Calculated properties

Mg2Pt9Ga (space group P4/mmm) by DFT-r2SCAN → unsigned quadrupole coupling constant (QCC) of Ga 0.987 MHz, highest nuclear quadrupole resonance frequency of gallium 0.494 MHz
Y2ScAg (space group Imm2, orthorhombic) by DFT-r2SCAN → Drude plasma frequency 2.79 eV, rms Fermi velocity ⟨v_F²⟩^(1/2) 2.43 ×10⁵ m/s, electrical resistivity times electron MFP 17.7 ×10⁻¹⁶ Ω m², minimum plasma frequency 2.34 eV, ωp,max 3.23 eV, best-axis ρλ 15.7 ×10⁻¹⁶ Ω m²
Mg4AgAu15 (space group P4/mmm, tetragonal) by DFT-r2SCAN → mean Mg Bader volume 5.6 Å³, mean Ag Bader volume 15.3 Å³, mean Au Bader volume 20.6 Å³
NaIn(IO3)4 (space group P21/c, monoclinic) by r²SCAN+rVV10 → hole mass 17° off the a-axis 1.4 mₑ, hole effective mass at 17° from the c* axis 2.8 mₑ, hole eff. mass (b direction) 8.0 mₑ
InGaSn2S5 (space group Cmc21) by r²SCAN+rVV10 shifted to the HSE06 gap → long-wavelength refractive index 3.02, high-frequency dielectric constant ε∞ 9.11, RI at 589 nm 3.69, long-wavelength refractive-index anisotropy 0.165, birefringence at a wavelength of 589 nm 0.739, photon energy hν at the 1 per micron onset of direct absorption 2.01 eV
Bi2Te3 (space group R-3c) by r²SCAN+rVV10 → mean Bi Bader volume 27.4 Å³, mean Te Bader volume 44.4 Å³
BaNiHfS3 (space group Cmcm, orthorhombic) by DFT-r2SCAN → mean Ba Bader volume 24.6 Å³, mean Ni Bader volume 12.4 Å³, mean Hf Bader volume 12.5 Å³, mean S Bader volume 24.3 Å³
Pd12Cu6Te (space group R-3, rhombohedral) by DFT-r2SCAN → Fermi-level density of states g(EF) in the presence of SOC 0.68 per eV per atom
RbMgMnCl5 (space group C2/c, monoclinic) by r²SCAN+U+rVV10 → zz component of the Rb electric-field-gradient tensor in its principal axis system 4.11 ×10²¹ V/m², quadrupole asymmetry parameter for rubidium 0.44, unsigned quadrupole coupling constant (QCC) of Rb 13.3 MHz, highest nuclear quadrupole resonance frequency of rubidium 6.84 MHz, zz component of the Mg electric-field-gradient tensor in its principal axis system -1.37 ×10²¹ V/m², quadrupole asymmetry parameter for magnesium 0.62
C5H8BrCuF2NO2 (space group P21/m, monoclinic) by r²SCAN+rVV10 → mean N Bader volume 12.3 Å³, mean H Bader volume 3.7 Å³, mean Cu Bader volume 10.7 Å³, mean C Bader volume 10.1 Å³, mean O Bader volume 17.4 Å³, mean Br Bader volume 33.2 Å³
Tm4Os7Ge6 (space group Im-3m, cubic) by DFT-r2SCAN → bulk modulus 186 GPa
Nb3W4Mo4 (space group C2/m) by DFT-r2SCAN → electronic density of states at the Fermi level N(EF) 0.44 per eV per atom
CaPd5In2 (space group I4/mmm) by DFT-r2SCAN → unsigned quadrupole coupling constant (QCC) of In 107 MHz, highest nuclear quadrupole resonance frequency of indium 17.9 MHz
SrPd4In2Ga (space group R-3m) by DFT-r2SCAN → Pd 4d orbital occupancy per atom 9.4, Pd 4d-band center vs. EF (occupied states) -3.16 eV, In 5s orbital occupancy per atom 1.2, In 5s-band center vs. EF (occupied states) -5.97 eV, In 5p orbital occupancy per atom 2.2, In 5p-band center vs. EF (occupied states) -2.84 eV
ZrAgInGa (space group Pmmm, orthorhombic) by DFT-r2SCAN → C44 60.8 GPa, C55 55.9 GPa, C66 67.1 GPa
ScMg3Ni4 (space group P4/mmm, tetragonal) by DFT-r2SCAN → dNN(Mg–Ni) 2.63 Å, dNN(Sc–Ni) 2.66 Å
pyrochlore Hg2Co2SF6 by r²SCAN+U → mean Hg Bader volume 19.2 Å³, mean Co Bader volume 9.5 Å³, mean S Bader volume 19.8 Å³, mean F Bader volume 13.5 Å³
Li3GaF6 (space group C2/c) by DFT-HSE06 → calculated bandgap 9.14 eV
Na2BiGaBr6 (space group R3, rhombohedral) by r²SCAN+rVV10 shifted to the HSE06 gap → photon energy hν at the 1 per micron onset of direct absorption 2.82 eV, calculated absorption onset energy minus bandgap 0.06 eV, photon energy hν at the 10 per micron onset of direct absorption 3.17 eV, absorption coefficient at 589 nm from direct transitions 0.00 per μm, maximum theoretical PV efficiency for a 0.5-micrometer-thick absorber (direct absorption only) 6.6 %
Tl3PbCl5 (space group P41, tetragonal) by DFT-HSE06 → calculated bandgap 3.93 eV
AgAsS2 (space group C2/c, monoclinic) by DFT-r2SCAN → bulk modulus 23 GPa
Pt5Ag4 (space group I4/mmm, tetragonal) by DFT-r2SCAN → Pt 5d orbital occupancy per atom 9.1, Pt 5d-band center vs. EF (occupied states) -2.64 eV, Ag 4d orbital occupancy per atom 9.8, Ag 4d-band center vs. EF (occupied states) -4.44 eV
Ti3Ni4P4 (space group Pm, monoclinic) by DFT-r2SCAN → C46 0.3 GPa
BaGeB2S6 (space group P1, triclinic) by r²SCAN + spin-orbit coupling → spin splitting ΔEVB 11 meV, spin splitting ΔCB 5 meV